Simulation summary

We ran r²SCAN+D3(BJ)-ATM on P(Te) in Hf2SSe2Te [P3m1] (1 out of 4) (remark: doubtful) and found that its density of states N(E) averaged over approximately EF ± 0.4 eV is 0.126 states/eV per atom.